Task: estimate the RPBE//r2SCAN+rVV10 result for the reaction Cl(g) → Cl(surface) on initially bare Rh(100), after adsorbing 10.5 Cl per nm² (1.15 nm² cell) (remark: r2SCAN+rVV10 missed its lab check; r2SCAN+rVV10's magnetism here may be an artefact).
Answer: mean reaction energy (from zero up to this coverage) -2.43 eV

Task: estimate the r2SCAN+rVV10 result for a Si atom (in F3Si; bonded to 3 F, and to O of the surface) of reacted SiF4 (split into F3Si (on O and Ti) and F (on Ti)) on bare, unpassivated (101) surface of the anatase polymorph of TiO2 (surface coverage 0.86 nm⁻²) (remark: other products may be lower).
Answer: shortest bond length Si-F 1.56 Å, longest bond length Si-F 1.60 Å, bond length Si-O (to the surface) 1.60 Å and height above the adsorbate-free surface's top heavy atom 1.5 Å

Task: estimate the DFT (r2SCAN) result for a defect pair of As replacing Si and a vacancy on the Si sublattice in 4H-SiC (kk configuration on Si sites, total magnetic moment 2 μ_B for q = -1 and 1 μ_B for q = -2) (remark: the spin is unsure).
Answer: mass-weighted displacement ΔQ between the charge states (-1/-2) 0.66 amu^½ Å and largest displacement of an atom between the charge states (-1/-2) 0.06 Å

Q: What does DFT (r2SCAN) give for an In atom (bonded to 6 O; 3.89 Å from the defect) at an O vacancy holding one H (charge +1; as H on metal; the missing O was bonded to 1 In and 2 Zn; nearest metals Zn at 1.9 Å, Zn at 2.0 Å, In at 2.1 Å, In at 3.3 Å and Ga at 3.4 Å) in amorphous phase of In-Ga-Zn-O with 3:1:2 cation stoichiometry (remark: such values missed their lab check, which had only other elements; a learned potential made the glass)?
A: The quadrupole coupling C_Q of ¹¹⁵In is -107 MHz and the field-gradient asymmetry η is 0.77.

Q: What does DFT (PBEsol) give for Pca2₁ Hf0.5Zr0.5O2 with 6.25% Er on cation sites, compensated by vacancies on 1.56% of O sites (film orientation (111), biaxial strain -2%, one Hf15Zr15Er2O63 SQS, switching path: uniform, via tetragonal) (remark: the same calculation in r2SCAN+rVV10 missed its lab check; real films switch at far lower fields)?
A: The intrinsic coercive field from the path's steepest slope (forward) is 8.2 MV/cm and the intrinsic coercive field from the path's steepest slope (backward) is 7.8 MV/cm.

Task: estimate the r2SCAN on r2SCAN+rVV10 geometries result for one triplet O2 molecule in amorphous-phase Al3O3N (in the limiting constriction of one cell, whose centre lies 1.4 Å from the nearest atom of the undistorted network, shortest contact 2.03 Å for O···Al) (remark: not checked against measurements; a learned potential made the glass; bonds of the glass change; the search can miss sites where the gas takes an electron or reacts; for the intact gas, which may also react with the glass; the gas reacts beyond the saddle; the gas is partly an ion, which semilocal DFT favours; some of the gas's spin passes to the glass; another electronic state may be lower).
Answer: barrier to diffusion (highest point of the easiest path through the glass, relative to the lowest site) 3.08 eV

Q: What does RPBE//r2SCAN+rVV10 give for the reaction 1/2 H2(g) → H(surface) on H-covered GaN(10-10) at a coverage of 2.0 H atoms/nm², starting from the clean surface (surface area of 0.99 nm² per cell) (remark: not checked against measurements)?
A: The mean reaction energy (from zero up to this coverage) is -0.78 eV.

Q: What does r2SCAN+rVV10 give for a shorted capacitor of tetragonal (P4mm) PbTiO3 (001) on SrO-ended SrRuO3(001) and under SrO-ended SrMoO3(001) (17 cation planes thick, ending in TiO2, cubic perovskite SrRuO3 and cubic perovskite SrMoO3 strained to fit the film, abrupt single-domain model, polarized away from the top interface, reached by spontaneous reversal from the opposite polarity) (remark: not checked against measurements; carriers spilled into the film in r2SCAN+rVV10, so barriers and fields reflect a pinned band edge, not the interface)?
A: The out-of-plane electric field in the film (negative if it opposes the polarization) is -3.4 MV/cm.

Task: estimate the DFT (r2SCAN) result for one impact of a neutral 35 eV Ar atom on amorphous Al2O3 (bare surface) (incidence along the surface normal, lateral distance 0.79 Å to the O atom 0.6 Å below the top and 0.88 Å to the Al atom 1.2 Å below the top, slab temperature 0 K, at peak projectile force) (remark: not checked against measurements; one trajectory, not a mean; a learned potential made the glass).
Answer: potential energy (relative to the slab at rest and the projectile far away) 17.59 eV

Task: estimate the r2SCAN molecular dynamics result for one impact of a neutral 25 eV Cl atom on amorphous SiO2 with 1.4 free OH per nm² (incident along the normal, on a line that passes 0.34 Å from O 0.6 Å below the top and 1.46 Å from Si 1.2 Å below the top, slab at 0 K, at the moment of the greatest force on the projectile) (remark: one trajectory, not a mean; a learned potential made the glass).
Answer: force on the projectile 25.0 eV/Å, distance from the projectile to the nearest O atom 1.37 Å and kinetic energy of the projectile 10.80 eV

Q: What does DFT (r2SCAN) give for an O atom (bonded to 4 In; 3.28 Å from the defect) at interstitial H (charge -1; as a hydroxyl; nearest metals In at 2.6 Å, In at 2.7 Å, In at 3.2 Å, In at 3.2 Å and In at 3.4 Å) in amorphous In-Zn-O with In:Zn = 1:1 (remark: not checked against measurements; a learned potential made the glass; it may ionize in a larger cell; metals trap two of the electrons, and in HSE06 such forms are almost never as stable as charge +1; without the cell's charged background, about 0.2 eV higher per unit of positive charge; with the core hole its sign may differ)?
A: The initial-state O 1s binding-energy shift (relative to its element's mean in the defect-free film) is -0.08 eV and the initial-state O 1s binding-energy shift (relative to the same atom without the defect) is -0.17 eV.

Task: estimate the HSE06 on r2SCAN geometries result for an O atom (bonded to 4 In; to 3 In without the defect; 2.72 Å from the defect) at an O vacancy (charge +2; the missing O was bonded to 4 In; nearest metals In at 2.3 Å, In at 2.5 Å, In at 2.5 Å, In at 2.7 Å and In at 3.7 Å) in In2O3 with an amorphous structure (remark: such values missed their lab check; a learned potential made the glass).
Answer: quadrupole coupling C_Q of ¹⁷O -2.44 MHz

Q: What does DFT (PBEsol) give for vacancy-compensated Al-doped ZrO2 in the antipolar Pbca structure, 12.5% Al on cation sites, 3.12% V_O on O sites (Zr28Al4O62 SQS supercell, one configuration, matched to the polar phase's (111) plane at 0% biaxial strain, own lowest-energy orientation) (remark: not checked against measurements)?
A: The shortest edge of the pseudocubic cell is 4.997 Å, the middle edge of the pseudocubic cell is 5.059 Å and the longest edge of the pseudocubic cell is 5.178 Å.

Task: estimate the r2SCAN+rVV10 result for the reaction In-O + H2S → In-SH + H-O of one molecule with one In-O bond in amorphous-phase InGaZnO4 (one typical reaction site, bond length 2.12 Å, first shell of the attacked In: 5 O, of the leaving O: 4 In at 90°, 99° and 117° to the bond) (remark: not checked against measurements; a learned potential made the glass; other bonds change too; the search is unsure in glasses with a metal).
Answer: energy of the molecule beside the bond before it reacts (relative to the free gas and the empty glass) 3.28 eV

Task: estimate the LAK on r2SCAN geometries result for a Ga atom (bonded to 5 O at 1.91 to 2.00 Å) in amorphous In-Ga-O with In:Ga = 1:2 (defect-free, melt-quenched sample 3) (remark: such values missed their lab check; a learned potential made the glass).
Answer: quadrupole coupling C_Q of ⁷¹Ga -13.1 MHz

Task: estimate the LAK on r2SCAN geometries result for an O atom (bonded to 3 In; 3.97 Å from the defect) at interstitial H (charge +1; as a hydroxyl; nearest metals In at 2.5 Å, In at 2.6 Å, In at 2.6 Å, In at 2.8 Å and In at 3.1 Å) in amorphous In-Ga-Zn oxide (In:Ga:Zn = 10:1:1) (remark: such values missed their lab check; a learned potential made the glass; includes a lasting rearrangement of the glass).
Answer: quadrupole coupling C_Q of ¹⁷O 4.67 MHz

Task: estimate the r2SCAN on r2SCAN+rVV10 geometries result for a surface O atom (bonded to 2 H and Ga; donating 2 H bonds to O; 0.1 Å below the adsorbate-free surface's top heavy atom) beside reacted MoF6 (split into F5MoO (with O from the slab, on Ga) and F (on Ga)) on hydroxylated β-Ga2O3(010), with 5.8 terminal OH and 5.8 bridging OH per nm² (coverage 0.73 per nm²) (remark: other products may be lower).
Answer: Bader charge of O (ground state) -1.38 e and Bader charge of O (with the core hole, counting its charge) -0.82 e

Q: What does optB86b-vdW on r2SCAN geometries give for Nb replacing Si in CoSi2 (No. 225) (remark: not checked against measurements)?
A: The solution energy (against bulk Nb and bulk Si) is 0.49 eV.

Q: What does transition-state theory on HSE06-D3(BJ)//r2SCAN+rVV10 with a CCSD(T) cluster correction give for the reaction Si-H* + SiH3Me → Si-SiH2Me* + H2 (ligand exchange on a hydrogen-ended surface) on Si(100)-(2×1), with one H on each dimer atom (1.18 nm² cell) (remark: not checked against measurements; a lower path may exist)?
A: The log10 of the rate constant of crossing the barrier in s⁻¹ (from the adsorbed state, 300 °C) is -12.3 and the log10 of the rate constant of crossing the barrier in s⁻¹ (from the adsorbed state, 400 °C) is -8.8.

Q: What does ωB97M-V//ωB97X-D3(BJ) give for the gas-phase dissociative ionization e⁻ + PH(NEt2)2 → P(NEt2)2 + H⁺ + 2 e⁻ (remark: not checked against measurements)?
A: The thermochemical threshold energy at 0 K is 16.65 eV.

Q: What does LAK on r2SCAN geometries give for an O atom (bonded to 3 In and 1 Ga; 2.88 Å from the defect) at an O vacancy (charge +2; the missing O was bonded to 4 In; nearest metals In at 2.5 Å, In at 2.6 Å, In at 2.7 Å, In at 2.8 Å and Ga at 2.9 Å) in amorphous In-Ga-O with In:Ga = 3:1 (remark: such values missed their lab check; a learned potential made the glass; the sign means little, as η is near 1)?
A: The quadrupole coupling C_Q of ¹⁷O is -3.03 MHz.

Task: estimate the r2SCAN-D4//rev-vdW-DF2 result for solid Ru(C20H28) (C20H28 has SMILES CC(C)(C)C([c-]1cccc1)C([c-]1cccc1)C(C)(C)C) (molecular crystal, space group P21212, 2 formula units per primitive cell, an ordered model of a disordered crystal) (remark: the same calculation in rev-vdW-DF2 missed its lab check on differences between like compounds; melting and decomposition are ignored; this method overstates metal-organics' vapor pressures, on average over tenfold).
Answer: log10 of the vapor pressure in Pa (25 °C) -2.0, log10 of the vapor pressure in Pa (125 °C) 2.5, log10 of the vapor pressure in Pa (175 °C) 4.0, log10 of the vapor pressure in Pa (225 °C) 5.1 and sublimation temperature at a vapor pressure of 1 Torr 387 K

Q: What does DFT (r2SCAN) give for an O atom (bonded to 1 In and 2 Ga; 3.17 Å from the defect) at an O vacancy (charge +2; the missing O was bonded to 3 Ga; nearest metals Ga at 2.2 Å, Ga at 2.6 Å, Ga at 2.9 Å, Ga at 3.1 Å and Ga at 3.1 Å) in amorphous In-Ga-O with In:Ga = 1:5 (remark: not checked against measurements; a learned potential made the glass; without the cell's charged background, about 0.2 eV higher per unit of positive charge; with the core hole its sign may differ)?
A: The initial-state O 1s binding-energy shift (relative to its element's mean in the defect-free film) is 0.29 eV and the initial-state O 1s binding-energy shift (relative to the same atom without the defect) is 0.04 eV.

Q: What does DFT (r2SCAN) give for iodine trapped by the nickel vacancy in Ni3Si (No. 221) (11 Ni and 1 Si around I, with one Si hop giving V_Si + Si_Ni)?
A: The Bader charge of I is -0.02 e and the Bader volume of I is 16.6 Å³.

Q: What does HSE06 on r2SCAN geometries give for a Zn atom (neighbours O at 1.90, 1.97 and 2.05 Å; H at 1.65 Å; nearest metal Zn at 2.99 Å; 1.65 Å from the defect) at interstitial H (charge -1; as H on metal; nearest metals Zn at 1.6 Å, Zn at 1.8 Å, Ga at 2.8 Å, Zn at 2.9 Å and Zn at 2.9 Å) in amorphous Ga-Zn-O with Ga:Zn = 1:1 (remark: such values missed their lab check; a learned potential made the glass; usually not the lowest form at this charge)?
A: The quadrupole coupling C_Q of ⁶⁷Zn is 15.5 MHz and the field-gradient asymmetry η is 0.60.

Task: estimate the HSE06 on r2SCAN+rVV10 geometries result for O-doped 2H-MoSe2 (P63/mmc) with 2.08% of Se sites substituted (6.7×10²⁰ cm⁻³) (non-SOC calculation, bulk layered phase, ordered array of charge-neutral dopants, undoped lattice constants from r2SCAN+rVV10) (remark: not checked against measurements).
Answer: band velocity relative to the undoped band's (corrected for the array's band folding, conduction band, at the level that one electron per dopant would reach) 0.92, spectral weight kept by the unfolded band (conduction band, at the level that one electron per dopant would reach) 85 %, share of the band on O (conduction band, at the level that one electron per dopant would reach) 0.5 % and share of the band on the replaced atom before doping (conduction band, at the level that one electron per dopant would reach) 0.5 %

Q: What does one-shot HSE06 on r2SCAN+rVV10 orbitals and geometries give for a free-standing (010) film of 6 cation layers cut from antipolar orthorhombic (Pbca) ZrO2 (indexed on a 10.1 × 5.3 × 5.1 Å cell, with 2 HF taken up on each face per 51 Å² cell) (remark: not checked against measurements; the bare film is only metastable)?
A: The energy change from the bare film (per HF taken up, negative if favorable) is -2.347 eV.

Task: estimate the HSE06 ΔSCF on r2SCAN geometries result for a Ga atom (neighbours O at 1.82, 1.86 and 1.94 Å; H at 1.66 Å; nearest metal In at 3.16 Å; 1.66 Å from the defect) at an O vacancy holding one H (charge +1; as H on metal; the missing O was bonded to 2 In and 1 Ga; nearest metals Ga at 1.9 Å, In at 2.1 Å, In at 2.4 Å, Ga at 3.0 Å and In at 3.1 Å) in amorphous In-Ga-O with In:Ga = 2:1 (remark: not checked against measurements; a learned potential made the glass; without the cell's charged background, about 0.2 eV higher per unit of positive charge).
Answer: core-level Ga 2p binding-energy shift (relative to its element's mean in the defect-free film) 0.40 eV

Q: What does PBE0-D3(BJ)/SMD//B3LYP-D4 give for the aqueous oxidation of the Si-Si bond of SiF3-SiH2CH3 (a cluster model of carbon-doped silicon) by HO2⁻ (3 extra explicit H2O, [etchant] = 1 M, multistep oxidation pathway) (remark: this method missed its lab check; the change with temperature is unreliable; another path, with a much lower barrier, may be taken instead)?
A: The log10 of the Eyring rate per bond in s⁻¹ (80 °C, 1 mol/L of etchant) is 8.0.

Task: estimate the rev-vdW-DF2//r2SCAN+rVV10 result for the etch step Br2(g) → Br (held as an anion, near the surface but with no covalent bond to it) + Br (on the site's own Ge and its neighbour Ge), with the surface's Ge-Ge (the named bond) parted (the first reaction of Br2 near the Ge-Ge chain bond of (*Ge)(*GeH)2GeBr) on mono-H-terminated Ge(110), one H per top-layer Ge (surface area of 1.36 nm² per cell) (remark: r2SCAN+rVV10 missed its lab check on barriers; a lower path may exist; another bond may react more easily).
Answer: activation barrier (from the adsorbed state) 0.67 eV, transition-state energy (relative to the separated reactants) 0.27 eV, reverse barrier 0.07 eV and overall barrier (largest rise from any state to a later one) 0.67 eV

Q: What does hybrid DFT (HSE06) give for a C atom (bonded to 1 C at 1.63 Å and 3 Si at 1.91 to 1.95 Å; bonded to the added C; 3.6 Å into the 4H-SiC from the interface) at C on Si's site (charge 0; 2.3 Å into the 4H-SiC from the interface) in a stack of nitrided SiO2 on 4H-SiC(11-20) (remark: one small model of the interface)?
A: The intrinsic-atomic-orbital (IAO) charge of C (ground state) is -0.76 e.

Task: estimate the LAK on r2SCAN geometries result for an O atom (bonded to 3 Ga and 1 Zn; 2.54 Å from the defect) at an O vacancy (charge +2; the missing O was bonded to 2 Ga and 2 Zn; nearest metals Ga at 2.2 Å, Ga at 2.4 Å, Zn at 2.5 Å, Zn at 2.8 Å and Ga at 3.4 Å) in amorphous Ga-Zn oxide (Ga:Zn = 5:1) (remark: such values missed their lab check; a learned potential made the glass).
Answer: quadrupole coupling C_Q of ¹⁷O 1.63 MHz